rVV10+SOC predicts that tetragonal CrCo₂Te₄ (P4̄2m, #111) (remark: not the ground state) has a density of states N(E) averaged over approximately E_F ± 0.2 eV of 0.835 states/eV per atom, a maximum spin magnetic moment on a single atom of 0.836 Bohr magnetons and a maximum absolute local orbital moment of 0.078 Bohr magnetons.

GGA-PBEsol predicts that orthorhombic VMgNaO₄ (Cmcm, #63) has a lowest Γ-point phonon frequency excluding acoustic modes (imaginary reported as negative) of 72.23 cm^-1, an average high-frequency dielectric constant of 3.424, a κ_l,avg (300 K) of 3.179 W/m·K, a mean phonon thermal conductivity κ_ph at 300 K, excluding phonon-isotope scattering of 3.186 W/m·K and an orientationally averaged refractive index in the long-wavelength limit of 1.850.

GGA-PBEsol gives triclinic MgAgLiSiSe₃Te (P1, #1) (remark: doubtful) a reciprocal of the direction-averaged inverse hole effective mass of 0.709 m0.

r²SCAN predicts that WPd2 (Immm) has a lowest Γ-point phonon frequency excluding acoustic modes (imaginary reported as negative) of 116.0 cm^-1.

GGA-PBEsol gives rhombohedral Al₄Sb₃As (R3̄m, #166) (1.5 GPa) an average volume per atom of 21.3 A^3/atom.

AM05 gives orthorhombic nickel monoboride (NiB) (Cmcm, #63) a density of states N(E) averaged over approximately E_F ± 0.2 eV of 0.289 states/eV per atom and a mean Fermi velocity ⟨v_F⟩ of 4.453 10⁵ m/s.

PET-OMAD-S (machine-learned potential) gives rhombohedral BiKTe₂ (R3̄m, #166) a κ_l,avg (300 K) of 1.376 W/m·K, a lattice thermal conductivity perpendicular to the c axis at 300 K of 1.515 W/m·K, a lattice contribution to the c-axis thermal conductivity at 300 K of 1.098 W/m·K and a mean phonon thermal conductivity κ_ph at 300 K, excluding phonon-isotope scattering of 1.383 W/m·K.

GGA-PBEsol gives tetragonal Ga₂ScLa (P4/mmm, #123) an E_form of -0.61 eV atom⁻¹.

HISS predicts that tetragonal BiAu₃S₄ (I4̄2m, #121) has a theoretical energy gap of 0.00 eV.

HISS gives monoclinic Al₄N₃P (Pm, #6) (+3% (001) biaxial strain, out-of-plane dimension fixed) a theoretical energy gap of 2.06 eV.

PBEsol+U predicts that rhombohedral WMoBa₆O₁₂ (R3̄, #148) has a ΔE_mix vs. R3̄ Ba₃MoO₆ and R3̄ Ba₃WO₆ of 0.428 meV atom⁻¹.

GGA-PBEsol gives rhombohedral AlV₃Zr₂ (R3̄m, #166) an elastic stiffness coefficient c33 of 233.2 GPa, an elastic stiffness coefficient c44 of 49.10 GPa, an ω_p (basal plane) of 3.968 eV, a direction-averaged ρλ of 8.175 10⁻¹⁶ Ω m², a resistivity–mean free path product in the basal plane of 7.916 10⁻¹⁶ Ω m² and a ν_VRH of 0.363.

HSE predicts that HfZr2TaN4 (P2/m) has a theoretical energy gap of 0.00 eV.

r²SCAN gives orthorhombic CaSrBr₄ (Cmmm, #65) a conduction-band effective mass of 0.47 m0.

LDA gives cubic Co₃ZrB (Pm3̄m, #221) (at the lattice parameters of ZrRh₃B) a net spin moment of 0.00 μB/atom.

vdW-DF2 predicts that cubic AlCoIrZr (F4̄3m, #216) has a density of states N(E) averaged over approximately E_F ± 0.2 eV of 0.337 states/eV per atom, a mean Fermi velocity ⟨v_F⟩ of 4.009 10⁵ m/s, a spin polarization ratio near the Fermi energy of 93.33 % and a maximum spin magnetic moment on a single atom of 1.020 Bohr magnetons.